We ran HSE06 on V₂ScCsS₇ (space group C2) and found that its calculated band gap is 2.15 eV. When Mg₃CaSiN₄ (space group I4₁/a) is calculated with HSE06, the calculated band gap is 3.70 eV. We ran HSE06 on NaCo2AlF8 (space group P2/m) and found that its calculated band gap is 5.21 eV. We ran HSE06 on CuRb₃S₂ (space group R-3c) and found that its calculated band gap is 3.12 eV. We ran HSE06 on UAsP (space group P4/nmm) and found that its calculated band gap is 0.00 eV. We ran HSE06 on BaAlCr2O8 (space group P1) and found that its calculated band gap is 1.56 eV. We ran HSE06 on barium gadolinium niobate double perovskite (space group I4/m) and found that its calculated band gap is 4.55 eV. When RuSi₆₄ (space group P-43m) is calculated with HSE06, the calculated band gap is 0.82 eV. We ran r²SCAN on TiSr₂GeO₆ (space group Fm-3m) and found that its calculated band gap is 3.17 eV. When ordered Rb₀.₅Na₀.₅InI₃ (space group R3) is calculated with r2SCAN+rVV10, the calculated band gap is 0.78 eV. We ran HSE06 on MoFr₃H₈ (space group I-42m) and found that its calculated band gap is 2.74 eV. We ran r²SCAN on BiSm₃O₃ (space group C2/m) (remark: 4f levels left out) and found that its calculated band gap is 0.53 eV. We ran r²SCAN on InBa₂Si (space group Amm2) and found that its calculated band gap is 0.00 eV. When RaCm₂F₈ (space group C2/m) is calculated with HSE06, the calculated band gap is 6.98 eV. When CuV₃P₄O₁₆ (space group Pm) is calculated with HSE06, the calculated band gap is 1.60 eV. When MnCoLi₃O₆ (space group C2) is calculated with HSE06, the calculated band gap is 1.76 eV.